Simulation summary

DFT (PBE) predicts that the (001) surface of Ag2CO3 [P21/m] (10.0 Å film) has a conduction band minimum below the vacuum level of 5.0 eV.

optB86b-vdW predicts that the (010) surface of Mg2SnS3 [Immm] (13.7 Å film) has a conduction band minimum below the vacuum level of 3.4 eV.

Experiment gives TiO2 (phase not stated) an electron affinity of 3.9 eV. hybrid DFT (HSE06) predicts that a (010)-oriented columbite TiO$_{2}$ surface (5.6 Å thick film) has a conduction band minimum below the vacuum level of 4.1 eV.

PBE+D3 gives a sheet of InGaSSe (remark: doubtful) a conduction band minimum below the vacuum level of 4.5 eV.

In experiments on ZnSe (F-43m), the electron affinity is 4.09 eV (approximate value). DFT (LDA) predicts that the (10-10) surface of 4H-ZnSe [P63mc] (6.9 Å film) has a conduction band minimum below the vacuum level of 4.4 eV.

MS2 gives a (11-20)-oriented AlGaMgO$_{4}$ surface [R3m, No. 160] (6.3 Å thick film) a conduction band minimum below the vacuum level of 3.4 eV.

DFT (r2SCAN) gives the (001) surface of AgReO4 [I41/a] (5.7 Å film) a conduction band minimum below the vacuum level of 5.1 eV.

PBE+D3 gives a (110)-oriented GeSiO$_{4}$ surface [C222$_{1}$, No. 20] (15.2 Å thick film) a conduction band minimum below the vacuum level of 4.3 eV.